Computed values

AuNaI3 in C2/m, no. 12; mBEEF; hole effective mass (harmonic mean over directions) 0.379 m_e
NbCo4Ag in F-43m; r2SCAN; electronic DOS in a window of about ±0.4 eV centered on the Fermi energy 0.975 states/eV per atom; spin polarization near E_F -49.43 %; maximum local spin moment 1.777 μB